clean GaN(0001)-2×2 with Ga adatoms, reaction CH4(g) → CH3* + H* (dissociative adsorption; CH3 goes to the Ga rest atom and H to the Ga adatom) at an adatom and the nearest rest atom (bare Ga and bare Ga), 1.05 nm² cell by RPBE//r²SCAN+rVV10 (remark: r2SCAN+rVV10 missed its lab check on barriers) -> barrier height referenced to the adsorbed state 1.33 eV, E_TS − E(separated reactants) 1.63 eV, activation energy of the reverse reaction 1.77 eV, effective energy barrier (largest climb from any state to any later state on the path) 1.63 eV
organosilicate glass (SiCOH) with 25% of its bridges as Si-CH2-Si (Si32C16O48H32 model), reaction Si-O + H2 → Si-H + H-O of one molecule with one Si-O bond, at the bond with the lowest-energy activated complex found by r²SCAN on r²SCAN+rVV10 geometries (remark: barely checked against measurements; the glass is a bond-switching model; probably about 0.2 eV too low, to judge by coupled cluster on molecules) -> E_TS − E(lowest state of the molecule beside the bond) 2.30 eV
NH2/NH-terminated β-Si3N4(0001) (6.0 NH2/nm², 6.0 NH/nm²), etch step (*N)2SiF2 + HCOOH(g) → (*N)SiF2(OCHO) + *NH (HCOOH breaking the Si-N back bond; once the site has reacted with 1 HF; the site also has a dative bond to *NH2), simulation box with 1.50 nm² in-plane area by rev-vdW-DF2//r²SCAN+rVV10 (remark: r2SCAN+rVV10 missed its lab check on barriers) -> E_act (adsorbed reactants → TS) 3.26 eV, energy of the transition state with respect to the infinitely separated reactants 2.46 eV
otherwise clean Si(001)-2×1, with one P atom just under the site, reaction H* + H* → H2(g) (recombinative desorption) at the two atoms of one dimer (Si-H and Si-H), 2.36 nm² cell by RPBE//r²SCAN+rVV10 (remark: r2SCAN+rVV10 missed its lab check on barriers) -> activation barrier 2.47 eV, E_b,rev referenced to the adsorbed products 0.74 eV
Cl-passivated Si(001)-(2×1), reaction GeCl2(g) + Cl* → GeCl3* (insertion in a surface bond) at a surface Ge atom next to Ge, slab model with a 2.36 nm² lateral cell by ωB97M-V//r²SCAN+rVV10 with a CCSD(T) cluster correction (remark: not checked against measurements) -> barrier height referenced to the adsorbed state 0.80 eV, E_TS − E(separated reactants) 0.43 eV, activation energy of the reverse reaction 1.20 eV, effective energy barrier (largest climb from any state to any later state on the path) 0.80 eV
Ge(111) surface covered with adsorbed hydrogen, reaction SiH4(g) + H* → SiH3* + H2(g) (exchange with a surface group; the molecule's Si atom gives one of its own H atoms to the leaving group, and takes the surface's) at a surface Ge atom, slab model with a 1.25 nm² lateral cell by r²SCAN+rVV10 (remark: not checked against measurements) -> barrier height referenced to the adsorbed state 2.36 eV, E_TS − E(separated reactants) 2.23 eV, E_b,rev referenced to the adsorbed products 2.55 eV, overall energy barrier including desorption (largest rise from any state to a later one) 2.36 eV
fluorinated β-Ga2O3(010), with 2.9 terminal F and 8.7 bridging F per nm², etch step *GaF3 + HF(g) → *GaF3-F + H (on 1 O) (HF splitting its H-F bond), simulation box with 1.37 nm² in-plane area by rev-vdW-DF2//r²SCAN+rVV10 (remark: not checked against measurements; the surface is metastable, as it has a lower form) -> E_act (adsorbed reactants → TS) 1.07 eV, energy of the transition state with respect to the infinitely separated reactants -0.10 eV, reverse barrier height 0.64 eV
H-terminated Si(111) (one H per surface Si atom), etch step (*Si)SiHCl2 + H2O(g) → *SiH + SiHCl2(OH)(g) (H2O breaking the last Si-Si back bond), simulation box with 1.15 nm² in-plane area by r²SCAN+rVV10 (remark: this method missed its lab check on barriers) -> E_act (adsorbed reactants → TS) 1.45 eV, energy of the transition state with respect to the infinitely separated reactants 1.23 eV, reverse activation barrier with respect to the adsorbed final state 2.18 eV, overall energy barrier (largest increase from any state to a subsequent one, including desorption) 1.45 eV
clean (110) facet of W, reaction C11H19O2* + H2O → Hthd + OH* at a full inhibitor layer of 2,2,6,6-tetramethyl-3,5-heptanedione (enol) (bound by Hthd → C11H19O2* + ½ H2; 1.3 per nm²), 1.48 nm² of surface per supercell by r²SCAN+rVV10 (remark: this method missed its lab check on layers' densities and losses; a higher saddle may lie on the way) -> surface reaction barrier starting from the adsorbed state 0.61 eV, energy of the transition state with respect to the separated reactants -0.05 eV
non-crystalline SiO2 with 4.1 surface OH groups per square nanometer, reaction C5H13O2Si* + H2O → C5H14O3Si + H* at a full inhibitor layer of trimethoxy(propyl)silane (bound by Si(nPr)(OMe)3 + H* → SiC5H13O2* + CH4O; 2.8 per nm²), 1.45 nm² of surface per supercell by optB88-vdW//r²SCAN+rVV10 (remark: r2SCAN+rVV10 missed its lab check on layers' densities and losses; one patch of a glass that a learned potential made; the slab has a lower form) -> surface reaction barrier starting from the adsorbed state 1.40 eV, energy of the transition state with respect to the separated reactants 0.96 eV, adsorbed-product state energy with respect to the isolated reactants 0.23 eV, ΔE_r for non-interacting reactants going to non-interacting products 1.29 eV, E_des of the gaseous product 1.06 eV
clean TiN(100), reaction AlMe3 → AlMe2* + Me* (dissociative adsorption), slab model with a 1.16 nm² lateral cell by rev-vdW-DF2//r²SCAN+rVV10 (remark: r2SCAN+rVV10 missed its lab check on barriers; its electronic state is in doubt) -> barrier height referenced to the adsorbed state 1.48 eV, E_TS − E(separated reactants) -0.31 eV, activation energy of the reverse reaction 0.01 eV
bare anatase TiO2(101), etch step *TiCl3 + HCl(g) → *TiCl3-Cl + H (on 1 O) (HCl splitting its H-Cl bond; once the site has reacted with 3 HCl), 1.16 nm² cell by ωB97M-V//r²SCAN+rVV10 (remark: not checked against measurements; a higher saddle may lie on the way; a lower path may exist; the saddle covers only a later part of the step; the saddle may be that of another motion) -> E(TS) − E(adsorbed state) 0.39 eV, E_TS − E_separated reactants -0.27 eV
GaAs(110), with one OH on each top Ga and one H on each top As, etch step *Ga + *OH + HF(g) + H2O(g) → *Ga-F + H2O(g) + H2O(g) (HF turning OH into H2O, with H2O as the proton's relay), periodic surface cell, 1.35 nm² in area by rev-vdW-DF2//r²SCAN+rVV10 (remark: not checked against measurements; the surface is metastable, as it has a lower form) -> E(TS) − E(adsorbed state) 0.19 eV, E_TS − E_separated reactants -1.12 eV, reverse barrier height referenced to the adsorbed products 0.39 eV
(0001) surface of cobalt carrying 1.2 I per nm² on the terrace, etch step *Co + *I → CoI(g) (the Co is an adatom, and takes I from the terrace), periodic surface cell, 0.84 nm² in area by RPBE//r²SCAN+rVV10 (remark: not checked against measurements; a higher saddle may lie on the way) -> activation barrier 0.13 eV, reverse barrier height referenced to the adsorbed products 0.06 eV
bare Mo(110), reaction AlMe3 → AlMe2* + Me* (AlMe3 = trimethylaluminium), 1.12 nm² cell by rev-vdW-DF2//r²SCAN+rVV10 (remark: r2SCAN+rVV10 missed its lab check on barriers; a lower path may exist; a lower, reacted state exists) -> surface reaction barrier starting from the adsorbed state 0.06 eV
amorphous Si2N2O with 1.7 NH2, 3.4 OH and 3.4 NH per nm², reaction O-H* + SnCl4 → O-SnCl3* + HCl, 1.18 nm² cell by optB88-vdW//r²SCAN+rVV10 (remark: r2SCAN+rVV10 missed its lab check on barriers; its edge-sharing tetrahedra may be unusually reactive; one patch of a glass that a learned potential made; the slab has a lower form) -> surface reaction barrier starting from the adsorbed state 0.86 eV, energy of the transition state with respect to the separated reactants -0.43 eV
non-crystalline InGaZnO4 with 6.9 surface OH groups per square nanometer, reaction Hf(NMe2)4 → Hf(NMe2)3* + NMe2* (Hf(NMe2)4 = tetrakis(dimethylamido)hafnium), 1.16 nm² of surface per supercell by rev-vdW-DF2//r²SCAN+rVV10 (remark: r2SCAN+rVV10 missed its lab check on barriers; a lower, reacted state exists; crowded by its periodic images; one patch of a glass that a learned potential made; the saddle may be that of another motion; the slab has a lower form) -> surface reaction barrier starting from the adsorbed state 0.88 eV
bare monoclinic HfO2(001), etch step *HfBr2 + HBr(g) → *HfBr2-Br + H (on 1 O) (HBr splitting its H-Br bond; once the site has reacted with 2 HBr), 1.06 nm² cell by r²SCAN+rVV10 (remark: not checked against measurements; the surface is metastable, as it has a lower form) -> E(TS) − E(adsorbed state) 0.02 eV, E_TS − E_separated reactants -0.31 eV, overall activation barrier (maximum energy increase from any state to a subsequent one) 0.02 eV
bare SrO-terminated tetragonal SrTiO3(001), etch step *OH + *OH → *O + H2O(g) (H2O forming from OH and a neighbouring OH; once the site has reacted with 2 HBr), periodic surface cell, 1.21 nm² in area by rev-vdW-DF2//r²SCAN+rVV10 (remark: not checked against measurements; a higher saddle may lie on the way; the initial surface may have a lower form; the saddle covers only a later part of the step) -> activation barrier 0.36 eV, overall barrier including desorption (largest rise from any state to a later one) 1.37 eV
Cu2O(100) surface bearing 5.6 bridging OH groups per nm², representing the native oxide of copper, reaction O-H* + RuO4 → O* and (RuO4·H)*, 1.43 nm² of surface per supercell by r²SCAN+rVV10 (remark: this method missed its lab check on barriers; an electron probably moves on adsorption) -> surface reaction barrier starting from the adsorbed state 0.61 eV
clean (110)-oriented AlAs surface, reaction Be (adatom) + Al (top layer) → Be (top layer) + Al (adatom) (an adatom's exchange into the top layer), slab model with a 1.36 nm² lateral cell by RPBE//r²SCAN+rVV10 (remark: not checked against measurements) -> activation barrier 0.42 eV, activation energy of the reverse reaction 0.70 eV
amorphous SiBCN with 8% H (modelled as Si28B24N54C8H10), reaction B-C + HF → B-F + H-C of one molecule with one B-C bond, at the bond with the lowest transition state found by r²SCAN+rVV10 (remark: barely checked against measurements; the glass is a bond-switching model; this glass's gap and easiest reactions may be those of defects; probably about 0.2 eV too low, to judge by coupled cluster on molecules; the molecule may have easier ways to react) -> E_TS − E(lowest state of the molecule beside the bond) 0.87 eV
H-covered (0001) surface of Al0.25Ga0.75N, reaction Mg(C5H5)2(g) + H* → MgC5H5* + C5H6(g) (exchange with a surface group; the molecule's C atom bonds to the surface group's H atom, and the rest of the molecule stays on the surface) at a surface Ga atom, fractional H surface coverage 0.75, slab supercell with 1.04 nm² surface area per side by HSE06-D3(BJ)//r²SCAN+rVV10 (remark: not checked against measurements; a higher saddle may lie on the way; a lower path may exist; crowded by its periodic images; one random arrangement of the alloy; other bonds change too) -> activation energy relative to the initial point of the path 1.08 eV, E_TS − E(separated reactants) -0.37 eV, E_b,rev referenced to the adsorbed products 0.20 eV
hydroxylated α-Al2O3(0001), with 15.3 bridging OH per nm², reaction O-H* + (O)2AlMe* → (O)3Al* + CH4 (later ligand exchange; following O-H* + AlMe3 → O-AlMe2* + CH4 and then O-H* + O-AlMe2* → (O)2AlMe* + CH4; the grafted Al is bonded to one Al, two O and one OH of the surface), 1.37 nm² cell by rev-vdW-DF2//r²SCAN+rVV10 (remark: r2SCAN+rVV10 missed its lab check on barriers) -> activation barrier 1.99 eV